Simulation summary

## amorphous InGaZnO4 of low density (4.75 g/cm³), O atom (neighbours Zn at 1.94 Å (which has 3 O), Zn at 2.06 Å (3 O), In at 2.20 Å (5 O), In at 2.21 Å (5 O); 2.78 Å from the defect) at an O vacancy (charge +2; the missing O was bonded to 1 In and 3 Zn; nearest metals In at 2.0 Å, Zn at 2.0 Å, Zn at 2.3 Å, Zn at 3.1 Å and Zn at 3.2 Å)
r2SCAN with a full core hole results
remark: such values missed their lab check; a learned potential made the glass
oxygen K-edge absorption threshold shift ΔE relative to the same atom in the absence of the defect: 0.26 eV
shift of the intensity-weighted mean energy of the O K-edge absorption vs. the same atom with the defect absent: 0.09 eV